Formula  Symmetry  System  Theory  Seebeck coefficient S at T = 300 K and doping concentration 1e+20 cm⁻³ [uV/K]  Seebeck coefficient S at T = 300 K and doping concentration 1e+21 cm⁻³ [uV/K]
WAl5  No. 182  p-type conduction  HSE06+SOC  1  1